| formula | space group | case | theory | remark | result |
|---|---|---|---|---|---|
| gaseous GeO | - | name: germanium monoxide | r2SCAN-D4//ωB97X-D3(BJ) | not checked against measurements | adiabatic ionization energy 10.88 eV; VEA 0.31 eV; electron affinity E(optimized neutral) − E(optimized anion) 0.39 eV; VDE (anion) 0.44 eV |
| low quartz (SiO$_2$) | - | Cu-C pair (Cu$_{\mathrm{i}}$–C$_{\mathrm{Si}}$), charge +2, spin 1/2, about C1 symmetry, nucleus: O with 2 Si at 1.62 to 1.64 Å, 2.49 Å from the atom with the most spin | DD-PBE0 on HSE06 geometries | - | isotropic part of the ¹⁷O hyperfine tensor -5.73 MHz; uniaxial hyperfine constant b of the oxygen-17 nucleus (A∥ = a + 2b) -1.52 MHz; ¹⁷O quadrupolar coupling constant C$_Q$ -5.00 MHz; Voronoi spin population of the atom 0.005 electrons |
| H/Si(100)-(2×1) at 1 ML coverage (one H on each dimerized Si) | - | band of the antisymmetric Si-Cl stretch of Cl bonded to Si (one mode per cell) at the reacting site after the step Si-H* + Si(nPr)Cl3 → Si-Si(nPr)Cl2* + HCl, 1.2 nm² cell | DFT-PBEsol | not checked against measurements; the product may have lower forms | per-cell infrared absorption intensity for light polarized normal to the surface 3.1 km/mol |
| amorphous In-Ga oxide (In:Ga = 3:1) | - | Ga atom (bonded to 4 O at 1.84 to 1.88 Å), defect-free, quenched sample 4 | r2SCAN with semicore states | such values missed their lab check; a learned potential made the glass | ⁷¹Ga QCC (C_Q) 19.7 MHz |
| an isolated pair of neutral C and V atoms | - | lowest electronic state found, relative to the separate atoms | scalar-relativistic MP2 | not checked against measurements | E$_{int}$ at R = 0.1 Å 10054.0 eV; E$_{int}$ at R = 0.125 Å 7047.9 eV; E$_{int}$ at R = 0.15 Å 5183.2 eV; E$_{int}$ at R = 0.2 Å 3029.4 eV; E$_{int}$ at R = 0.25 Å 1887.1 eV; E$_{int}$ at R = 0.3 Å 1240.2 eV |
| Ti(0001) slab with a single Ta-for-Ti substitution at 2.2 Å depth | - | - | rev-vdW-DF2 | magnetic, but relaxed without spin | Ta z-coordinate relative to the top atoms of the clean slab (positive towards vacuum) -2.14 Å; Ta off-centering distance 0.03 Å; distance between Ta and the closest Ti atom 2.77 Å; Bader charge on Ta -1.66 e; maximum displacement of the host atoms 0.06 Å |
| e + ZnCl$_2$(PH$_3$) → PH$_3$ + ZnCl$_2$+ + 2e (dissociative ionization, gas phase) | - | - | ωB97M-V//ωB97X-D3(BJ) | not checked against measurements | E$_{th}$ (thermochemical, 0 K) 12.11 eV |
| reaction Co(Me-amd)2* → Co(CH3NC(CH2)NCH3)(Me-amd)* + H* on Si-terminated CoSi2(111) | - | Me-amd: N,N'-dimethylacetamidinate | harmonic transition-state theory on optB88-vdW//rev-vdW-DF2 | the same calculation in rev-vdW-DF2 missed its lab check on barriers | log₁₀ of the forward rate constant k$_f$ (s⁻¹) at 200 °C 5.5; log₁₀ of the forward rate constant k$_f$ (s⁻¹) at 300 °C 6.7; log₁₀ of the forward rate constant k$_f$ (s⁻¹) at 400 °C 7.5; log10 of the reverse rate constant in s⁻¹ at 300 °C, per site at unit coverages 5.3; base-10 logarithm of the reactive sticking coefficient at 300 °C 0.0 |
| Hdmpd adsorbed on Ru(10-15) | - | Hdmpd: 2,4-dimethyl-1,3-pentadiene | rev-vdW-DF2 | this method missed its lab check on binding energies | G$_{ads}$ (harmonic), 10 Pa, 200 °C -1.81 eV; G$_{ads}$ (harmonic), 10 Pa, 300 °C -1.51 eV; G$_{ads}$ (harmonic), 10 Pa, 400 °C -1.21 eV |
| monoclinic Ga$_2$O$_3$ | - | As incorporated on the O sublattice, threefold (two tetrahedral Ga neighbors) O site, charge -1, As relaxed off the site, no free-carrier scattering, 1e20 defects/cm³ | PBEsol (partly with r2SCAN force constants) + T-matrix and Boltzmann transport | the same calculation in r2SCAN missed its lab check on dopants that give free carriers; the defect's scattering is probably a little low | mean defect-induced phonon scattering rate at 1.5 THz 8.5 ns⁻¹; mean defect-induced phonon scattering rate at 2 THz 64 ns⁻¹; mean defect-induced phonon scattering rate at 3 THz 120 ns⁻¹; mean defect-induced phonon scattering rate at 4 THz 120 ns⁻¹; mean defect-induced phonon scattering rate at 6 THz 110 ns⁻¹ |
| gas-phase dissociative electron attachment e⁻ + 1,2,4,5-C6H2F4 → C6HF4⁻ (SMILES Fc1[c]c(F)c(F)cc1F) + H | - | parent molecule: 1,2,4,5-tetrafluorobenzene | PBE0-D3(BJ)//ωB97X-D3(BJ) | not checked against measurements | E$_{th}$ (thermochemical, 0 K) 2.10 eV |
| third transition state in the aqueous cleavage of the Si-O bond of Si(OSiH3)2F-OSiH3 (a cluster model of SiO2) by water (helped by NH4⁺) | - | 3 further explicit waters, etchant at 1 mol/L, associative path; at this point: H transfer | B3LYP-D4/C-PCM | - | r(Si–O_leaving) 1.850 Å; imaginary frequency magnitude 518 cm-1 |
| InGaZnO$_4$ in non-crystalline form | - | reaction Ga-O + H2 → Ga-H + H-O of one molecule with one Ga-O bond, at one 2.01 Å bond picked as typical, with the attacked Ga bonded to 5 O, and the leaving O to 2 Ga and 2 Zn at angles of 89°, 106° and 126° to the bond | PBE0-D3(BJ) on r2SCAN+rVV10 geometries | a learned potential made the glass; reducing the cations instead may be far more favourable | calculated E$_g$(Γ) at the transition state 3.22 eV; calculated HOMO–LUMO gap of the product cell at Γ 3.40 eV |
| clean Si(001)-2×1, with its top layer of Ge | - | reaction Sn (adatom) + Ge (top layer) → Sn (top layer) + Ge (adatom) (an adatom's exchange into the top layer), 2.36 nm² cell | rev-vdW-DF2//r2SCAN+rVV10 | not checked against measurements; a spin crossing wasn't calculated; its electronic state is in doubt | E$_a$ 0.98 eV; reverse barrier height with respect to an intermediate 0.72 eV |
| gaseous GeMe3(SH) | - | - | PBE0-D3(BJ) | - | distance from the central Ge to the ligand C atom 1.946 Å; distance from the central Ge to the ligand S atom 2.242 Å; IAO charge on the central Ge 0.97 e; central-atom Ge charge from Bader charge analysis 1.59 e |
| aqueous-phase [Co(H$_2$PO$_2$)(H$_2$O)$_5$]+ | - | octahedral, quartet, ligand bound by 1 O; ligand, in any protonation state: hypophosphite | B3LYP-D4/C-PCM with no outer waters | - | bond distance R(Co–O) to the ligand 2.055 Å; d$_{min}$(Co–OH2) 2.129 Å; longest Co–water bond distance 2.143 Å |
| F in place of one Rh atom 4.5 Å below the stepped Rh(211) surface | - | - | rev-vdW-DF2 | - | F z-coordinate relative to the top atoms of the clean slab (positive towards vacuum) -4.00 Å; F off-centering distance 0.55 Å; distance between F and the closest Rh atom 2.24 Å; Bader charge on F -0.65 e; maximum displacement of the host atoms 0.07 Å |
| As1 In1 | - | Hf incorporated on the In sublattice | r2SCAN+rVV10 | - | QTAIM charge of the Hf atom with the defect in the +1 charge state 1.84 e |
| layered hexagonal (held flat) Al0.67Sc0.33N with P on 8.33% of the anion sites | - | stress-free, one quasi-random Al32Sc16P4N44 cell | r2SCAN+rVV10 | - | V/N$_{cation}$ 23.14 Å³; c/a 1.274 |
| Ca3Ir4Si4 | I-43m | r2SCAN structure | r2SCAN + Boltzmann transport with a constant relaxation time | this method missed its lab check on Hall coefficients for a constant mean free path | ordinary low-field Hall coefficient R$_H$ at 295 K (negative for electrons) -21.7 ×10⁻¹⁰ m³/C |
| reaction Ru(Me-amd)(CO)2* → Ru(Me-amd)(CO)* + CO* on Al-terminated RuAl(100) | - | Me-amd: N,N'-dimethylacetamidinate | RPBE//rev-vdW-DF2 | the saddle has no imaginary mode on a rigid slab; the barrier may be too low, as DFT didn't follow the whole path | activation energy from the adsorbed reactant 1.40 eV |
| perovskite BaTiO3 | - | (001) film at -3% biaxial strain, space group P4mm | DFT-PBEsol | not checked against measurements | strain-induced energy change ΔE from the zero-stress state 61.9 meV per formula unit; average in-plane stress σ$_{avg}$ (> 0 for tension) -6.4 GPa |
| the gas-phase ligand exchange BBr3 + Al(CH3)3 → BBr2CH3 + Al(CH3)2Br | - | - | PW6B95-D3(BJ)//ωB97X-D3(BJ) | not checked against measurements | ΔH$_r$(T = 298 K) -123.4 kJ mol⁻¹ |
| amorphous In-Zn oxide (In:Zn = 1:3) | - | Zn atom (with a share of the trapped electrons; neighbours O at 2.00, 2.03 and 2.10 Å; nearest metal Zn at 2.52 Å; 2.41 Å from the defect) at interstitial H (charge -1; as a hydroxyl; nearest metals Zn at 2.2 Å, Zn at 2.4 Å, Zn at 2.4 Å, Zn at 2.4 Å and Zn at 2.4 Å) | DFT-r2SCAN | a learned potential made the glass; it may ionize in a larger cell; metals trap two of the electrons, and in HSE06 such forms are almost never as stable as charge +1 | increase in s-electron count within the atomic sphere relative to the same atom without the defect 0.09 |